isolated slab with 5 metal-atom layers built from bulk P21/c ZrO2 in the (-111) orientation, pristine surface, (1×2) cell by r2SCAN+rVV10 (remark: not checked against measurements) => surface stress component parallel to the 6.76 Å lattice vector (positive = tensile) 3.61 N/m, surface stress ⊥ 6.76 Å cell edge (+ tensile, − compressive) 2.17 N/m, magnitude of the shear component of the surface stress along the 6.76 Å axis 0.16 N/m